Calculated properties

* PbSiGe2 [P3m1]: LDA elastic constant C33 143.0 GPa, elastic constant C44 32.38 GPa
* LaLuTa$_{2}$O$_{8}$ [C2, no. 5], +1% biaxial strain in the (001) plane: PBE (remark: doubtful) mean electron effective mass 1.57 electron masses
* MgInAlO$_{4}$ [R3m, no. 160], +1.5% uniaxial strain along [0001], other dimensions held: SevenNet-l3i5 (machine-learned potential) energy relative to the unstrained cell 1.952 meV/atom, uniaxial stress, positive in tension 3.594 GPa
* Sr$_{2}$GaTaO$_{6}$ [P4/mbm, no. 127]: LDA (remark: doubtful: it includes the strain energy of another functional's geometry) formation energy -3.12 eV per atom
* LuCoC2 [Amm2]: PBE volume 11.5 Å³ per atom
* Sr$_{2}$AlTaO$_{6}$ [R$\bar{3}$, no. 148]: PBEsol density 6.764 g/cm³, mean distance to the nearest neighbour 2.079 Å, lattice constant a 5.500 Å, lattice constant c 13.47 Å, mean distance from the Al site to its 6 nearest neighbours 1.909 Å
* Cu2NF [P-4m2], -2.4% biaxial strain in the (001) plane: PBE density of states within about 0.2 eV of the Fermi level 0.327 states/eV per atom, mean Fermi velocity 3.421 10⁵ m/s, energy relative to the unstrained cell 6.511 meV/atom, mean in-plane stress, positive in tension -3.357 GPa
* SnBiSbS$_{4}$ [R3m, no. 160]: LDA lowest optical phonon at the zone centre (negative if imaginary) 39.32 cm⁻¹
* KBiTi2O6 [P4/mmm]: WC calculated smallest direct gap 2.224 eV [lab value: K0.5Bi0.5TiO3 (alloy, P4mm): optical gap = 3.01 eV (ceramic, direct, UV-visible)]
* SiGe [C2/c, no. 15]: Tersoff (force field) volume 21.3 Å³ per atom
* Al4SeS3 [Pm]: GW (G₀W₀@PBE) calculated smallest direct gap 2.910 eV
* TaNbN$_{2}$ [P$\bar{6}$m2, no. 187], +1% biaxial strain in the (11-20) plane: PBE volume 10.9 Å³ per atom
* In$_{7}$GaAs$_{8}$ [Pm, no. 6], -2.25% biaxial strain in the (001) plane: PBE energy relative to the unstrained cell 10.18 meV/atom, mean in-plane stress, positive in tension -2.577 GPa
* GaAl$_{2}$ [P$\bar{3}$m1, no. 164]: PET-OMAD-S (machine-learned potential) (remark: without LO-TO splitting) highest zone-center phonon frequency 277 cm⁻¹
* Fe2PtCo [Pmmm], on the lattice of Fe2PtPd: r²SCAN+rVV10 net magnetic moment 2.07 μB per atom
* BaSrZrSnO$_{6}$ [Pmmm, no. 47]: r²SCAN volume 14.1 Å³ per atom
* La$_{2}$In [P6$_{3}$/mmc, no. 194], +1% biaxial strain in the (0001) plane: r²SCAN strain normal to the (0001) plane -0.604 %
* Sn$_{2}$MgSe$_{3}$ [P4/nmm, no. 129]: rev-vdW-DF2 volume 28.0 Å³ per atom
* Be$_{3}$ZnO$_{4}$ [Amm2, no. 38], +0.75% uniaxial strain along [010]: HSE06@PBE calculated band gap 5.44 eV
* SnSSe [P$\bar{3}$m1, no. 164], -1.6% biaxial strain in the (0001) plane: PET-OMat-S+D3(BJ) (machine-learned potential) volume 23.7 Å³ per atom
* HfGeO$_{4}$ [Cmmm, no. 65]: MACE-MPA-0+D3(BJ) (machine-learned potential) shear modulus (Hill average) 105.4 GPa, Young's modulus (Hill average) 269.4 GPa, Poisson's ratio (Hill average) 0.278, longitudinal speed of sound in a polycrystal 6.583 km/s, transverse speed of sound in a polycrystal 3.649 km/s, elastic Debye temperature 543.8 K
* Mg6CdZnSe8 [Cmmm], +0.5% biaxial strain in the (100) plane: CHGNet 0.3.0 (machine-learned potential) volume 21.1 Å³ per atom
* Sr3Hf2SnO9 [P4/mmm]: PBE density 6.936 g/cm³, mean distance to the nearest neighbour 2.229 Å, lattice constant a 4.137 Å, lattice constant c 12.35 Å, mean distance from the Sn site to its 6 nearest neighbours 2.061 Å
* WC-type NbN, +3% biaxial strain in the (0001) plane, other dimensions held: optB88-vdW calculated band gap 0.00 eV [lab value: unstrained NbN (phase not stated): band gap = 0 eV (a metal, no gap)]